Calculated properties

At the r²SCAN level, interstitial Fe (Fe<sub>i</sub>) in Ca<sub>2</sub>SnO<sub>4</sub> (space group #55) (remark: with the framework broken) shows a binding energy of one added Fe atom of -3.44 eV.

At the r²SCAN level, interstitial Fe (Fe<sub>i</sub>) in NiCu<sub>3</sub> (space group #221) (remark: with the framework broken) shows a binding energy of one added Fe atom of -3.97 eV.